1. oxygen vacancy with incorporated nitrogen near the interface between amorphous Al2O3 and the amorphous InGaZnO4 beneath it, 0.7 Å into the a-InGaZnO4 from interface 2: HISS (remark: one site in one model; includes a wider rearrangement of the stack; an unsure charge correction; the same calculation in HSE06 missed its lab check) (+3/+1) charge transition level above the a-InGaZnO4 VBM 1.75 eV
2. interstitial O near the interface of amorphous SiO2 on amorphous InGaZnO4 (model 2), 1.1 Å into the amorphous InGaZnO4 from interface 2, bonded to 2 In + 1 Zn at charge +2, bonded to 2 In + 1 Zn at charge -2: DFT-r2SCAN (remark: one site in one model; a metastable level in HSE06; the glass itself may hold the carrier; not converged with the cell's size; the same calculation in HSE06 missed its lab check) (-1/-2) charge transition level above the a-InGaZnO4 VBM 0.47 eV